First-principles data

With HSE06, we obtain for Rh_Zn in B4 zinc oxide (1 of 18 replaced) (remark: doubtful: it includes the strain energy of another functional's geometry) an energy of substitution of 3.3 eV.

With r2SCAN+D4, we obtain for Si_Sb (site 4 of 4) in In3AlSb4 (indium aluminum antimonide) (R3m, no. 160) (1 of 16 replaced) an energy of substitution of 1.2 eV.

Calculations on Se substituting for C (next to 3 Hf and 3 Ti) in TiHf2C2N (P3m1) (1 in 8) with HSE06 yield an energy of substitution of 1.8 eV.

Calculations on Sn substituting for Al in TaFe2Al (P4/mmm) (1 in 8) with r2SCAN+SOC (remark: doubtful: it includes the strain energy of another functional's geometry) yield an energy of substitution of 1.9 eV.

Calculations on Sb_Ge in V2Ta2GeSi (P4mm, no. 99) (1 of 4 replaced) with SOGGA (remark: doubtful: it includes the strain energy of another functional's geometry) yield an energy of substitution of 1.8 eV.

Calculations on Au_Al in chalcopyrite copper aluminum disulfide (1 of 8 replaced) with vdW-DF-cx (remark: doubtful: it includes the strain energy of another functional's geometry) yield an energy of substitution of 3.9 eV.

Calculations on Fe_Co (site 4 of 4) in Nb-Co-Ni-Al compound Nb2Co8NiAl (P3m1, no. 156) (1 of 24 replaced) with PBEsol yield an energy of substitution of 0.0 eV.

With r2SCAN-L, we obtain for V substituting for Cr in TiCr2 (Fd-3m) (1 in 16) (remark: doubtful: it includes the strain energy of another functional's geometry) an energy of substitution of 0.1 eV.

With MACE-MPA-0 (machine-learned potential), we obtain for Cu_Pd (site 1 of 3) in Sr2Pd4ZnP3 (strontium palladium zinc phosphide) (P-4m2, no. 115) (1 of 16 replaced) an energy of substitution of 0.5 eV.

With r2SCAN+rVV10, we obtain for Rh_Co in delafossite CoPdO2 (1 of 7 replaced) an energy of substitution of 1.6 eV.

With r2SCAN-L, we obtain for Pb_Cu in CuHg2InS4 (copper mercury indium sulfide) (Pmn21, no. 31) (1 of 4 replaced) (remark: doubtful: it includes the strain energy of another functional's geometry) an energy of substitution of 0.7 eV.

With r2SCAN+D3(BJ), we obtain for Ba_Sr (site 3 of 3) in Sr5Au4Ge (strontium gold germanide) (P4/mmm, no. 123) (1 of 20 replaced) an energy of substitution of 0.1 eV.

Calculations on I_Se in Y5SnSe4 (yttrium tin selenide) (I4/m, no. 87) (1 of 12 replaced) with PBEsol yield an energy of substitution of 1.9 eV.

With r2SCAN+D3(BJ), we obtain for Nb_Cd in chalcopyrite cadmium germanium arsenide (1 of 10 replaced) an energy of substitution of 1.6 eV.

Calculations on I substituting for Te in Hg4S2SeTe (I-42m) (1 in 4) with PBEsol yield an energy of substitution of -0.2 eV.

With r2SCAN, we obtain for Au substituting for Zn in V2Ir3Zn (P4/mmm) (1 in 4) an energy of substitution of 1.4 eV.